Computed values

The etch step Br2(g) → Br (on its neighbour Si) + Br (on the site's own Si), with the surface's Si-Si parted (the first reaction of Br2 near the Si-Si back bond of (*Si)2(*SiH)SiH) on (2×1)-reconstructed Si(100) carrying one H on every dimer atom (in-plane supercell area: 1.18 nm2) was studied in transition-state theory on ωB97M-V//r2SCAN+rVV10 (remark: r2SCAN+rVV10 missed its lab check on barriers; another bond may react more easily), where its log10 of the rate per empty site in s⁻¹ for gas-phase reactant at 1 Torr crossing the barrier at 25 °C equals -8.2, its log10 of the rate per empty site in s⁻¹ for gas-phase reactant at 1 Torr crossing the barrier at 250 °C equals -3.7, its log10 of the rate per empty site in s⁻¹ for gas-phase reactant at 1 Torr crossing the barrier at 600 °C equals -1.1, its log10 of the first-order rate constant in s⁻¹ for reaction of the adsorbed reactant at 25 °C equals -1.0 and its log10 of the first-order rate constant in s⁻¹ for reaction of the adsorbed reactant at 250 °C equals 4.8.